Computed values

Within r2SCAN on a learned potential's paths, V_Mg migration in MgIrGa₂ (P2₁/c, #14) (path: the easiest that leads in all three directions) is found to have an activation energy for migration in all three dimensions of 2.58 eV.

Within DFT (r2SCAN), Agᵢ diffusion in zincblende indium phosphide (charge state +1) is found to have a ΔEm for three-dimensional migration of 0.44 eV.

Within r2SCAN+rVV10 with HSE06 band edges, a substitutional Cl impurity at the F site in tritin octafluoride (Sn₃F₈) (P2₁/c, #14) (atomic position 4e: 0.31, 0.04, 0.14) (remark: further charges may be stable) is found to have a zero-phonon line energy E_ZPL for capture of an electron by the defect with charge +1 of 3.21 eV, a Franck–Condon shift for electron capture at charge +1 of 1.27 eV, a mean phonon energy ħω for electron capture at q = +1 of 48 meV, a HR factor S, lower limit (e⁻ capture, charge state +1) of 26.6, a classical electron capture barrier for charge state +1 of 0.74 eV and a vertical emission energy for radiative electron capture by the +1 state of 1.94 eV.

A substitutional F impurity at the S site in HoCuS₂ (Pnma, #62) (growth environment most conducive to this defect, lattice site 4c (0.3, 0.25, 0.26)) was studied in r2SCAN with HSE06 band edges, where its midgap formation energy equals 1.57 eV.